[r2SCAN shifted to the HSE06 gap] Li3Mg2PaSe6 [C2/m]: n(589 nm, E ⊥ ab) = 2.57, refractive index n along [010] at λ = 589 nm = 2.66, RI at 589 nm (along a) = 2.66
[DFT (r2SCAN)] CaCu2Zn2 [I4/mmm]: unscreened intraband plasma energy = 6.74 eV, lowest of the three principal unscreened plasma energies = 5.77 eV, lowest volume plasmon energy Ep = 11.25 eV, localized surface plasmon resonance quality factor −ε1/ε2 at 633 nm = 2.4, fraction of incident sunlight absorbed by an opaque specimen = 18 %, visible transmittance T_vis at a film thickness of 10 nm = 37 %
[DFT (r2SCAN)] Sr3AlSi3 [C2/m]: electric field gradient Vzz at Al = 0.62 ×10²¹ V/m², Al quadrupolar asymmetry parameter ηQ = 0.99, abs(CQ) for Al = 2.20 MHz, position of the highest-frequency peak in the aluminum NQR spectrum = 0.583 MHz
[DFT (r2SCAN)] Sc8RhPd2 [C2/m]: mean Bader atomic volume of scandium = 13.9 Å3, mean Bader atomic volume of rhodium = 41.5 Å3, mean Bader atomic volume of palladium = 37.8 Å3